optB88-vdW//rev-vdW-DF2 gives the HCHO adsorbate on the Al/Ru-terminated RuAl(110) facet (remark: the same calculation in rev-vdW-DF2 missed its lab check) an adsorbate binding energy (negative = attractive) of -1.63 eV and an E_form (ref. CH₄(g), H₂O(g), H₂(g)) of 0.63 eV. HSE06-D3//r²SCAN+rVV10 gives atomic N adsorbed on α-cristobalite SiO2(101) with 4.9 Cl per nm² (coverage 0.61 per nm²) (remark: not checked against measurements; at best metastable, as a reacted form is lower in r2SCAN+rVV10) an electronic adsorption energy ΔE_ads, exothermic negative of -0.09 eV and an adsorption energy relative to ½ N₂ of 4.82 eV. LAK on r²SCAN geometries gives an H atom (neighbours Ga at 1.78 Å (which has 4 O), In at 1.84 Å (5 O); nearest O at 2.47 and 2.48 Å) at an O vacancy with one H 4.2 Å away (charge -1; as H on metal; the missing O was bonded to 1 In and 2 Ga; the metals nearest to the vacant site are Zn at 1.7 Å, In at 1.8 Å, In at 2.3 Å, In at 2.4 Å and Ga at 3.5 Å) in amorphous In-Ga-Zn-O (In:Ga:Zn = 4:1:1) (remark: such values missed their lab check, which had only other elements; a learned potential made the glass; metals trap two of the electrons, and in HSE06 such forms are almost never as stable as charge +1) an electric quadrupole coupling constant C_Q of the ²H nucleus of 0.073 MHz and an asymmetry ηQ of the quadrupole coupling tensor of 0.15. optB88-vdW//rev-vdW-DF2 gives the reaction SiCl3F* → SiCl2F* + Cl* on Si/Ti-terminated C54-TiSi2(131) (axes a < b < c) (remark: not checked against measurements) a reaction energy at infinite separation of the adsorbed species of -2.42 eV. r²SCAN+rVV10 gives the reaction Si-Si + H2S → Si-SH + H-Si of one molecule with one Si-Si bond in amorphous hydrogenated silicon carbide (a-SiC:H) containing 42 at.% hydrogen (Si₄₀C₄₄H₆₀ model) (at one 2.4 Å bond picked for a low transition state, with the attacked Si bonded to 3 C and 1 Si, and the leaving Si to 3 C and 1 Si at angles of 96°, 101° and 118° to the bond) (remark: the glass is a bond-switching model) a calculated E_LUMO − E_HOMO at Γ for the starting cell without the molecule of 2.92 eV, a calculated Eg(Γ) of the cell in the reactant complex of 2.92 eV, a calculated Γ-point band gap of the cell at the transition state of 2.89 eV and a calculated Eg (supercell, Γ, product state) of 2.91 eV. r²SCAN+rVV10 predicts that the band of the bend of OH bonded to two Hf (the lower in wavenumber of 2 such; 3 modes per cell) at the reacting site before the step N-H* + MoO2Cl2 → N-MoO2Cl* + HCl on aminated monoclinic HfO2(001), with 3.8 bridging NH2 and 3.8 bridging OH per nm² (1.1 nm² cell) (remark: not checked against measurements) has a surface-normal component of the infrared intensity per cell of 45 km/mol. hybrid DFT (HSE06) predicts that Ga on Hf's site near the interface of amorphous HfO2 on amorphous InGaZn4O7 (1.2 Å into the amorphous HfO2 from interface 2, at a site bonded to 6 O, Fermi level at the VBM of amorphous InGaZn4O7, against α-Ga and hcp Hf) (remark: one site in one model; a hybrid's energy for a metal is a doubtful reference; not checked against measurements) has a defect formation energy in charge state +1 of 5.17 eV and a defect formation energy in charge state 0 of 6.71 eV. hybrid DFT (HSE06) gives an O atom (bonded to 1 N at 1.26 Å and 1 Zn at 2.10 Å with an angle of 108°; bonded to the added N; 1.7 Å into the amorphous InGaZnO4 from the interface) at an O vacancy with added N (charge +5; 0.9 Å into the amorphous InGaZnO4 from the interface) in a stack of bilayer of a-SiO₂ on top of a-InGaZnO₄ (remark: one small model of the interface; includes a wider rearrangement of the stack; an unsure alignment; atoms move off their sites) a ground-state intrinsic atomic orbital charge q_IAO of O of -0.48 e. ωB97M-V/SMD//B3LYP-D4 predicts that the intermediate in the aqueous cleavage of the Si-O bond of SiH(CH3)2-OSiH3 (a cluster model of a silylated oxide or low-k film) by F⁻ (3 further explicit waters, etchant at 1 mol/L, associative path; at this point: adduct) has a Si–O(leaving group) Wiberg bond index of 0.47, an intrinsic atomic orbital partial charge on the central silicon atom of 1.39 e, an IAO atomic charge on the departing O atom of -1.02 e and a WBI(Si–F, new bond) of 0.35. rev-vdW-DF2 predicts that HCHO(ads) → CH₂(ads) + O(ads) on Ru(0001) at a CH₂CHCH₂ precoverage of 2.9 nm⁻² (1.02 nm² cell) has a stretched C-O bond length in the TS geometry (bond breaking) of 2.02 angstrom, a magnitude of the imaginary frequency at the transition state in the rigid-slab approximation of 442 1/cm, a Q_ads^TS (Bader, net) of -0.93 e and a ZPE correction to Ea,fwd of -0.03 eV. r²SCAN ΔSCF on r²SCAN+rVV10 geometries predicts that an N atom (in C2H6N; bonded to 2 C, and to 2 Mo of the surface; one of 2 alike) of the adsorbed product of the step Ti(NMe2)3* → Ti(NMe2)2* + NMe2* (earlier: Ti(NMe2)4 dissociates at its bond to NMe2) on bare Mo(110) (coverage 0.89 per nm²) (remark: not checked against measurements; the product may have lower forms) has a N 1s binding energy shift with respect to N bound to 2 C and one Ti in gas-phase TDMAT (work function of the adsorbate-free surface added) of 0.23 eV, an initial-state part of the N 1s shift (relative to N bonded to 2 C and Ti in gaseous Ti(NMe2)4, after adding the adsorbate-free surface's work function) of 2.43 eV and a final-state (screening) part of the N 1s shift (relative to N bonded to 2 C and Ti in gaseous Ti(NMe2)4, after adding the adsorbate-free surface's work function) of -2.20 eV. rev-vdW-DF2 predicts that the band of the Si-H stretch of SiH bonded to Ge and two Si (one mode per cell) at the reacting site after the step PH3(g) → PH2* + H* (at two bonded surface atoms (bare Ge and bare Ge)) on otherwise H-covered Si(110) (1.3 nm² cell) (remark: the product may have lower forms) has an average length of the stretching bonds of 1.507 angstrom. DFT (PBEsol) predicts that the band of the antisymmetric C-H stretch of CH3 bonded to C (4 modes per cell) at the reacting site after the step O-AlMe(OiPr)* + H2O → O-Al(OH)(OiPr)* + CH4 (earlier: AlMe2(OiPr) monomer binds at O-H and loses Me as CH4) on a-InGaZnO₄ (6.9 OH/nm²) (1.2 nm² cell) (remark: not checked against measurements; one small patch, and a learned potential made the glass; the product may have lower forms; rough, from few k-points) has an absolute IR intensity A per cell (E ∥ surface, both directions summed) of 39 km/mol. PBEsol ΔSCF on r²SCAN+rVV10 geometries predicts that an S atom (bonded to H and C, and to Al of the surface) of intact adsorbed HexSH on OH-terminated amorphous Al₂O₃ (7.2 OH nm⁻²) (coverage 0.45 per nm²) (remark: its lab check passed, but had no case like this; one small patch, and a learned potential made the glass; the surface is metastable, as it has a lower form) has a S 2p3/2 core ionization energy (relative to the vacuum level of the surface with no adsorbate, calibrated using one experimental peak) of 169.20 eV. RPBE on rescaled r²SCAN geometries gives F migration by the interstitial mechanism in TaB2 [P6/mmm] (remark: not checked against measurements; the real crystal is probably full of vacancies, unlike this ideal one) a diffusion barrier in the (001) plane without zero-point correction of 0.34 eV and a diffusion barrier in the (001) plane with r2SCAN zero-point correction of 0.32 eV. RPBE//rev-vdW-DF2 gives atomic I adsorbed on Ir(111) precovered with 7.8 Cl per nm² (1.03 nm² cell) (remark: the same calculation in rev-vdW-DF2 missed its lab check on clean surfaces; the layer rearranges into a higher form than its reference, and a lower one may exist; the search may have missed a lower arrangement of the layer) an adsorbate binding energy (negative = attractive) of -1.12 eV and a ΔE_ads relative to the clean surface (positive = weaker adsorption) of 1.25 eV.